DFT results

N-on-Si substitutional center near the interface of SiO$_2$ with the polar basal planes of 4H-SiC, 0.6 Å into the 4H-SiC from interface 2, the C face, (000-1), of 4H-SiC against SiO2, at a site bonded to 4 C by TASK (remark: one site in one model; includes a wider rearrangement of the stack; the same calculation in HSE06 missed its lab check) => E(+1/0) − E$_V$ in terms of the 4H-SiC valence band edge 1.68 eV, E(0/-1) − E$_V$ in terms of the 4H-SiC valence band edge 2.15 eV